Simulation summary

formula, case, functional, remark, harmonic vibrational wavenumber ν̃ [cm-1]
α-cristobalite SiO2(101) surface with 4.9 single silanol groups per nm², "band of the Ru-C stretch of CH bonded to two C and Ru (one mode per cell) at the reacting site before the step O-Ru(C5H5)* + H2O → O-Ru(OH)* + CpH (earlier: RuCp2 binds at O-H and loses Cp as CpH), A_cell = 1.6 nm²", rev-vdW-DF2, "such values missed their lab check in r2SCAN+rVV10; less sure, as it couples to atoms that were held", 447